Calculated properties

| formula | symmetry | theory | result |
|---|---|---|---|
| RbMgPS₄ | I222, orthorhombic | r2SCAN+rVV10 | density 2.32 g/cm³; energy above competing phases 20 meV/atom; cohesive energy 3.69 eV/atom |
| MoTc₂B₄C | P3m1, trigonal | r²SCAN | density 7.72 g/cm³; energy above competing phases 71 meV/atom; cohesive energy 6.66 eV/atom; states at Fermi level 0.25 per eV per atom |
| Zn3Ga | Pm-3m | GGA-PBEsol | density 7.40 g/cm³; states at Fermi level 0.29 per eV per atom |
| CaBiO₂Br | Cmcm, orthorhombic | r²SCAN | density 6.04 g/cm³; energy above competing phases -79 meV/atom; cohesive energy 4.39 eV/atom |